First-principles data

tetragonal PtCuAu in I4mm
functional: r2SCAN meta-GGA
formation energy: -0.08 eV/atom

tetragonal FeHfSbO6 in P4_2nm
functional: r2SCAN+U
formation energy: -2.40 eV/atom

monoclinic CaIn2SnTe4 in P2/m
functional: r2SCAN+rVV10
formation energy: -0.68 eV/atom

triclinic C8H11NO7 in P-1
functional: r2SCAN+rVV10
formation energy: -0.68 eV/atom

hexagonal Ti2VNi12Al in P-6m2
functional: r2SCAN meta-GGA
formation energy: -0.40 eV/atom

tetragonal CrZrSbO6 in P4_2nm
functional: r2SCAN+U
formation energy: -2.57 eV/atom

jarandolite (CaB3O4(OH)3)
functional: r2SCAN meta-GGA
formation energy: -2.29 eV/atom

monoclinic SrAl2TeO6 in C2/c
functional: r2SCAN meta-GGA
formation energy: -2.66 eV/atom

rhombohedral YAuAl4Si2 in R-3m
functional: r2SCAN meta-GGA
formation energy: -0.45 eV/atom

triclinic MnFe(BO3)2 in P-1
functional: r2SCAN+U
formation energy: -2.26 eV/atom

triclinic TlAsClF3 in P-1
functional: r2SCAN meta-GGA
formation energy: -1.91 eV/atom

CrB in Cmcm
functional: r2SCAN meta-GGA
formation energy: -0.42 eV/atom
observed: formation enthalpy -75.3 kJ/mol, or -0.39 eV/atom (298.15 K)

hexagonal La3NiAl3Ge2 in P-62m
functional: r2SCAN meta-GGA
formation energy: -0.71 eV/atom

monoclinic Cu2O(AsO4) in Pc
functional: r2SCAN meta-GGA
formation energy: -0.94 eV/atom

orthorhombic yttrium pentaphosphate
functional: r2SCAN meta-GGA
formation energy: -2.54 eV/atom

monoclinic C10H10N2 in P2_1
functional: r2SCAN+rVV10
formation energy: 0.00 eV/atom

tetragonal HfRu2Zn in P4/mmm
functional: r2SCAN meta-GGA
formation energy: -0.40 eV/atom

Rb2K6Au2O in P-31m
functional: r2SCAN meta-GGA
formation energy: -0.39 eV/atom

orthorhombic BaSrAgZn in Amm2
functional: r2SCAN meta-GGA
formation energy: -0.22 eV/atom

triclinic C16H14F6N4O6S2Te2 in P-1
functional: r2SCAN+rVV10
formation energy: -0.48 eV/atom

tetragonal Ca2MgAu4Al3 in P-4m2
functional: r2SCAN meta-GGA
formation energy: -0.67 eV/atom

orthorhombic V2Rh3Pd in Cmmm
functional: r2SCAN meta-GGA
formation energy: -0.36 eV/atom

tetragonal Sr6MgIn in I4/mmm
functional: r2SCAN meta-GGA
formation energy: -0.15 eV/atom

rhombohedral Bi6CrO12 in R-3
functional: r2SCAN meta-GGA
formation energy: -1.31 eV/atom